Calculations on 2H-AgInO2 (ε_biax = -2% in the (0001) plane) with r2SCAN (remark: doubtful: the differences between the cells may be largely numerical noise or rounding) yield an electron effective mass m* of 0.30 m_e.